DFT results

Within DFT (PBE), the (0001) surface plane of eta-TiNi$_3$ [No. 194] (d$_{slab}$ = 6.2 Å) is found to have a work function of 4.93 eV.